Computed values

DFT (r2SCAN) gives V_Al in rhombohedral LaAlO3 in R-3c (total spin moment of 3 μB in the +2 charge state and 2 μB in the +1 charge state) (remark: the same atoms are lower as another defect; the spin is unsure; such values missed their lab check) an effective vibrational energy ħΩ of the charge +2 state along the +2/+1 configuration coordinate of 17 meV, an energy released on relaxing charge state +1 from the equilibrium geometry of charge state +2 to its own of 0.83 eV, a S (q = +1, from the q = +2 geometry) of 23, an effective vibrational energy ħΩ of the charge +1 state along the +2/+1 configuration coordinate of 27 meV and a PL FWHM (0 K, electron capture, initial charge +2) of 0.44 eV.
DD-r2SCAN predicts that Sc on Hf's site in HfO2 in Pca21 (net spin 2 μB at charge +1 and 1 μB at charge 0) (remark: the same atoms are lower as another defect; such values missed their lab check) has an effective vibrational energy ħΩ of the charge +1 state along the +1/0 configuration coordinate of 27 meV, an energy released on relaxing charge state 0 from the equilibrium geometry of charge state +1 to its own of 1.34 eV, a S (q = 0, from the q = +1 geometry) of 39, an effective vibrational energy ħΩ of the charge 0 state along the +1/0 configuration coordinate of 29 meV and a PL FWHM (0 K, electron capture, initial charge +1) of 0.53 eV.